| Compound | Symmetry | System | Theory | Remark | Result | experiment |
|---|---|---|---|---|---|---|
| Ga2NAs | P-4m2 | +1.5% shear strain between [110] and [001] | SCAN0 | - | calculated band-gap energy 1.41 eV | - |
| GeSn2 | P3m1 | +1.5% uniaxial strain along [0001] | MS-PBEl | - | D(E) averaged from about 0.4 eV below to about 0.4 eV above E_F 0.141 states/eV per atom | - |
| ZnAlPSe | R3m | - | LDA | doubtful | conduction-band effective mass 0.35 m0 | - |
| Ru2Al2Ge | P-3m1 | - | HSE06 | - | V/N 15.2 Å³/atom | - |
| Cd3Ga3Sb3SeS2 | Cm | - | PBE0 | - | calculated band-gap energy 1.55 eV | - |
| Sc2InAlN4 | P3m1 | - | PET-OMAD-S (machine-learned potential) | - | lowest Γ-point phonon frequency excluding acoustic modes (imaginary reported as negative) 76.73 cm^-1 | - |
| ordered GaAs0.5Sb0.5 | P-4m2 | +2.25% biaxial strain in the (001) plane, other dimensions held | HSE06 | - | calculated direct gap E_g,dir 0.509 eV | unstrained GaAs0.5Sb0.5 (alloy, F-43m): band gap 0.81 eV |
| PbSn3Se3S | Amm2 | - | SOGGA11 | - | formation energy -0.42 eV per atom | - |
| Ba5In | P4/mmm | +2.4% biaxial strain in the (100) plane, other dimensions held | PBEsol | - | D(E) averaged from about 0.2 eV below to about 0.2 eV above E_F 1.505 states/eV per atom; elastic strain energy 4.777 meV per atom; mean biaxial stress (tension positive) 0.608 GPa | - |
| CuAgGa2Br8 | C2 | at 1.5 GPa | B3PW91 | - | calculated direct gap E_g,dir 3.728 eV | - |
| CsLuSTe | R3m | - | WC | - | V/N 31.2 Å³/atom | - |
| LiBa2AgP2 | P-6m2 | on the lattice of LiBa2AgAs2 | revM06 | - | calculated band-gap energy 2.53 eV | - |
| GaO | Immm | - | SevenNet-l3i5 (machine-learned potential) | - | formation energy -1.40 eV per atom | - |
| Ag2CdPbTe4 | I-42m | - | r2SCAN | - | formation energy -0.22 eV per atom | - |
| In2ZrN2 | R-3m | - | r2SCAN+rVV10 | - | harmonic average of the effective mass of holes over crystal directions 0.146 m0 | - |
| Ag2Pd3Zn | P4/mmm | - | HISS+SOC | - | D(E) averaged from about 0.2 eV below to about 0.2 eV above E_F 0.188 states/eV per atom | - |
| SbGa3NAs3 | Pm | - | rSCAN | - | D(E) averaged from about 0.2 eV below to about 0.2 eV above E_F 0.109 states/eV per atom | - |
| K4SeS5 | Cm | - | HSE06 | - | calculated direct gap E_g,dir 2.208 eV | - |
| C40 vanadium disilicide | P6222 | - | r2SCAN+SOC | - | D(E) averaged from about 0.2 eV below to about 0.2 eV above E_F 0.540 states/eV per atom | - |
| YPd3P | I4mm | - | r2SCAN | - | calculated band-gap energy 0.00 eV | - |
| EuOH | R-3m | -4.5% biaxial strain in the (0001) plane | PET-OMat-S (machine-learned potential) | - | V/N 13.2 Å³/atom | - |
| Cs2ThBr5I | I4mm | - | PBEsol | without LO-TO splitting | highest Γ-point phonon frequency 189 cm^-1 | - |
| ordered MgCdSnSe2.5S0.5 | Cm | - | LDA | doubtful: it includes the strain energy of another functional's geometry | alloy formation enthalpy from the P3m1 parent compounds MgCdSnS3 and MgCdSnSe3 2.880 meV per atom | - |
| Zr3NbC4 | Cmmm | - | optB88-vdW | - | D(E) averaged from about 0.2 eV below to about 0.2 eV above E_F 0.250 states/eV per atom | - |